DFT results

We ran HSE06 on a defect pair of F incorporated on the O sublattice and Sc incorporated on the Hf sublattice in ordered Hf0.5Zr0.5O2 in No. 7 (polar orthorhombic phase, Hf and Zr in alternate (001) planes, charge -1, spin 1/2, on the O site with 2 Hf and 1 Zr at a mean 2.11 Å, about C1 symmetry, nucleus: Zr with 7 O at 2.02 to 2.30 Å, 3.52 Å from the atom with the most spin) (remark: hardly checked against measurements for such a metal; the orbital term is left out, and may be large; the isotropic part lacks core polarization) and found that its axial ⁹¹Zr hyperfine coupling b (A∥ = a + 2b) is 0.54 MHz.
When Ni on Zr's site in monoclinic ZrO2 in P21/c (charge +1, spin 1/2, about C1 symmetry, nucleus: Zr with 7 O at 2.03 to 2.47 Å, 2.47 Å from the atom with the most spin) is calculated with r2SCAN on HSE06 geometries (remark: hardly checked against measurements for such a metal; a lower, rearranged state exists; the isotropic part lacks core polarization; in a test radical the isotropic part was over 25% off the all-electron value), the axial ⁹¹Zr hyperfine coupling b (A∥ = a + 2b) is 0.44 MHz.
When a defect pair of P incorporated on the Si sublattice and Y incorporated on the Zr sublattice in zirconium silicate in No. 141 (charge +1, spin 1/2, about Cs symmetry, nucleus: Zr with 8 O at 2.06 to 2.28 Å, 2.28 Å from the atom with the most spin) is calculated with r2SCAN on HSE06 geometries (remark: the isotropic part lacks core polarization; in a test radical the isotropic part was over 25% off the all-electron value), the axial ⁹¹Zr hyperfine coupling b (A∥ = a + 2b) is 0.30 MHz.